| Formula | Space group | Case | Method | Remark | Result |
|---|---|---|---|---|---|
| CoSi2 | Fm-3m, no. 225 | Ag interstitial (Ag_i) | r2SCAN | not checked against measurements; may not be converged with the cell's size | formation energy relative to that of Ag's most stable site (extreme Co-rich limit, where a native defect costs no energy) 0.82 eV; formation energy relative to that of Ag's most stable site (extreme Si-rich limit, where a native defect costs no energy) 1.75 eV; formation energy relative to that of Ag's most stable site (chemical potentials midway between their two extremes) 1.28 eV |
| CuAl2 | I4/mcm, no. 140 | Ag-for-Cu substitution (Ag_Cu) | PBEsol | not checked against measurements | formation energy relative to that of Ag's most stable site (extreme Cu-rich limit, where a native defect costs no energy) 0.74 eV; formation energy relative to that of Ag's most stable site (extreme Al-rich limit, where a native defect costs no energy) 0.00 eV; formation energy relative to that of Ag's most stable site (chemical potentials midway between their two extremes) 0.07 eV |
| MoSi2 | I4/mmm | Ag on Mo's site | r2SCAN | not checked against measurements | formation energy relative to that of Ag's most stable site (extreme Mo-rich limit, where a native defect costs no energy) 5.08 eV; formation energy relative to that of Ag's most stable site (extreme Si-rich limit, where a native defect costs no energy) 0.00 eV; formation energy relative to that of Ag's most stable site (chemical potentials midway between their two extremes) 0.65 eV |
| CoSi | P2_13, no. 198 | Ag-for-Co substitution (Ag_Co) | PBEsol | not checked against measurements | formation energy relative to that of Ag's most stable site (extreme Co-rich limit, where a native defect costs no energy) 1.95 eV; formation energy relative to that of Ag's most stable site (extreme Si-rich limit, where a native defect costs no energy) 0.00 eV; formation energy relative to that of Ag's most stable site (chemical potentials midway between their two extremes) 0.00 eV |
| TiSi2 | Fddd, no. 70 | Ag-for-Si substitution (Ag_Si), with a the shortest axis and c the longest | PBEsol | not checked against measurements | formation energy relative to that of Ag's most stable site (extreme Ti-rich limit, where a native defect costs no energy) 0.00 eV; formation energy relative to that of Ag's most stable site (extreme Si-rich limit, where a native defect costs no energy) 3.31 eV; formation energy relative to that of Ag's most stable site (chemical potentials midway between their two extremes) 0.66 eV |